Computed values

RPBE predicts that Co at the symmetric [1-210] tilt grain boundary with (20-21) boundary plane in hcp Ru (area per solute atom of 0.72 nm²) (remark: the same calculation in r2SCAN missed its lab check) has a segregation energy at the preferred site with respect to the substitutional position in bulk Ru (negative = exothermic) of -0.29 eV.